Computed values

formula  space group  system  method  remark  result
ZrTi2Zn2Sn2 intermetallic  Fmmm, orthorhombic  -3% (010) biaxial strain, out-of-plane dimension fixed  DFT (LDA)  -  computed band gap 0.00 eV
magnesium zinc oxide MgZnO2  Pm, monoclinic  (010) plane strained biaxially by -1%  DFT-PBE  -  mean electron mass 0.26 electron masses
GaAlN2  P-4m2  -  DFT-HSE06  -  computed band gap 4.09 eV
As  -  two-dimensional (2D) nanosheet  DFT-PBEsol  -  mean in-plane Young's modulus of the sheet 35.53 N/m
sodium lanthanum zirconium oxide NaLaZr2O6  Cm, monoclinic  -  DFT-PBEsol  doubtful  mean electron mass 0.78 electron masses
Ag2Li2OI2  I4/mmm, tetragonal  -  HSE06@PBE  -  computed band gap 2.15 eV
LiBaLaTeO6  F-43m  at 8 GPa  DFT-PBE  doubtful  hole mass (harmonic mean over directions) 1.209 m_e
hafnium zirconium selenide Hf3ZrSe8  P-4m2, tetragonal  at 12 GPa  DFT-PBE  -  volume 21.4 Å³ per atom